Crystal & Symmetry & System & Method & Remark & Average volume per atom [Å3/atom] \\
\hline
ordered Hf$_{0.75}$Zr$_{0.25}$O$_2$ & I-42m, No. 121 & +2.4% biaxial strain in the (100) plane & PET-OMAD-S (machine-learned potential) & - & 11.3 \\
LuNaSSe & I4$_1$md, No. 109 & - & r²SCAN & - & 22.5 \\
Cr$_3$MoO$_{12}$ & I4mm, No. 107 & - & RPBE & doubtful: it relaxed to a cell whose proportions differ from the given one's by over 8% & 16.5 \\
AgCuIn & R3m, No. 160 & - & PET-OMAD-S (machine-learned potential) & - & 17.0 \\